DFT results

[DFT-r2SCAN] WGaS4 [C2/m]: crystallographic density Dx = 5.476 g/cm3, mean nearest-neighbour (NN) spacing = 2.332 angstrom, lattice parameter a = 11.17 angstrom, unit-cell edge length b = 6.810 angstrom, length of lattice vector c = 6.142 angstrom, β (conventional cell) = 97.73 degrees
[DFT-r2SCAN] epsilon-Ag3Sn [Pmmn], -1.5% uniaxial strain along [010]: crystallographic density Dx = 9.798 g/cm3, mean nearest-neighbour (NN) spacing = 2.951 angstrom, shortest bond length from Ag to its first coordination sphere = 2.946 angstrom, maximum distance from Ag to its first-shell neighbors = 3.057 angstrom, average lateral strain = 0.528 %; vs measured: unstrained Ag3Sn (Pmmn): density 9.83 g/cm³ (aged filings)
[DFT-r2SCAN] BePb2SSe2 [P-3m1]: crystallographic density Dx = 7.299 g/cm3, mean nearest-neighbour (NN) spacing = 2.770 angstrom, lattice parameter a = 3.963 angstrom, length of lattice vector c = 10.26 angstrom, mean bond length between the Be site and its 6 nearest neighbours = 2.613 angstrom
[DFT-r2SCAN] In2Ga2AlSb5 [R3m]: crystallographic density Dx = 5.298 g/cm3, mean nearest-neighbour (NN) spacing = 2.695 angstrom, lattice parameter a = 4.465 angstrom, length of lattice vector c = 54.72 angstrom, mean bond length between the Sb site and its 4 nearest neighbours = 2.736 angstrom